{"compound": "Zr3Cl2F4", "system": "sheet", "method": "DFT-PBEsol", "E_vac − E_CBM [eV]": 2.89}